Calculated properties

At the r²SCAN level, ordered Cs₀.₅K₀.₅FeS₂ (space group #2) shows a site magnetic moment (max.) of 3.27 μB, a volume magnetization μ0M of 0.00 T and a FM stabilisation energy against the most favourable competing order of -585 meV per magnetic atom. According to r²SCAN, Mn₂CrSe₃ (space group #193) has a net magnetic moment μ of 0.67 μB/atom. At the r2SCAN linear response, mean field level, NiFeF₆ (space group #83) shows a Néel temperature in the mean-field approximation (linear response) of 752 K. At the r²SCAN level, ZnCo₂Se₄ (space group #164) shows a net magnetic moment μ of 0.00 μB/atom. According to r2SCAN+rVV10, CsMn₄As₃ (space group #164) has an E_f of -0.47 eV/atom. According to r2SCAN+rVV10, Cs₂SnI₄Br₂ (space group #44) has a V/N of 41.0 Å³/atom. At the r2SCAN with spin-orbit coupling level, Sr₂InTaO₆ (space group #14) shows a valence-band-edge spin splitting calculated with r²SCAN of 0.000 meV, a valence-band-edge Rashba constant calculated with r²SCAN of 0.00 eV Å, a CBM spin splitting (r2SCAN) of 0.000 meV, an αR (CBM, r2SCAN) of 0.00 eV Å and a valence-band-edge valley splitting calculated with r²SCAN of 0.000 meV. According to PBE, BaOs₂B₂ (space group #139) has a net magnetic moment μ of 0.00 μB/atom. According to r²SCAN, BaMgBeP₂ (space group #156) has an E_f of -0.84 eV/atom. According to r²SCAN, Cs₄IrO₄ (space group #12) has a calculated direct band gap of 1.00 eV. At the r²SCAN level, Cs₃SeS₂ (space group #189) shows a net magnetic moment μ of 0.00 μB/atom. At the PBE level, Ta₈V₂O₇ (space group #139) shows a net magnetic moment μ of 0.00 μB/atom. At the r²SCAN level, BaAl₂O(BO₃)₂ (space group #5) (ISPIN = 1) shows a density ρ of 2.84 g/cm³ and a cohesive energy Ec of 6.48 eV/atom. According to HSE06, CsGaS₂-mC16 (space group #15) has a calculated direct band gap of 4.44 eV. According to vdW-DF-cx, CuZnTaSe4 (space group I222) has an E_f of -0.50 eV/atom. At the r2SCAN+rVV10 level, NaNiSe₂ (space group #166) shows a site magnetic moment (max.) of 0.89 μB, a volume magnetization μ0M of 0.15 T, an abs(P(EF)) of 100 % and a FM stabilisation energy against the most favourable competing order of 14 meV per magnetic atom. At the r²SCAN level, NaBiHf₂O₆ (space group #26) shows a net magnetic moment μ of 0.00 μB/atom. At the r²SCAN level, CaBe₃O₄ (space group #40) shows a G of 64.5 GPa and a Young's modulus E of 168 GPa. According to r²SCAN, HfTi2Cr3Ge3 (space group Pnma) has an E_f of -0.46 eV/atom. At the r²SCAN level, SrGa₂Ge₄ (space group #63) shows an E_f of -0.30 eV/atom. At the r²SCAN level, cadmium hexafluorozirconate (CdZrF₆) (space group #148) shows a net magnetic moment μ of 0.00 μB/atom. At the r²SCAN level, Ca₄MgO₅ (space group #166) shows a net magnetic moment μ of 0.00 μB/atom. According to PBE, ordered Zr₀.₅Ti₀.₅F₃ (space group #225) has a G of 26 GPa and a Young's modulus E of 71 GPa. At the r²SCAN level, Li₄CdIrO₆ (space group #5) shows an E_f of -1.56 eV/atom.